Computed values

crystal; space group; method; result
tetragonal F2Sr2Te; I4/mmm; DFT-r2SCAN; effective LO phonon energy ħω_LO 28 meV
BaCaMgSbP; Cmc21; r²SCAN+rVV10 and r²SCAN; "conduction-band Fröhlich electron–phonon coupling constant 0.888; polaron binding energy E_pol (electron) 23 meV; polaron-renormalized electron effective mass 0.42 mₑ; Fröhlich electron-phonon coupling parameter for holes 1.15; hole-polaron binding energy E_b 29 meV; polaron effective mass m_p* (holes) 0.74 mₑ"